D022-TiGa3 (space group I4/mmm), -0.8% biaxial strain in the (100) plane by PET-OMat-S (machine-learned potential) => energy relative to the unstrained structure 1.002 meV atom⁻¹, mean in-plane stress σ∥ (positive = tensile) -1.304 GPa
Hg6Si2O7 (space group #12), under uniaxial strain of +1.6% in the [100] direction, other dimensions fixed by PBE+D3(BJ) (remark: doubtful) => energy relative to the unstrained structure 3.603 meV atom⁻¹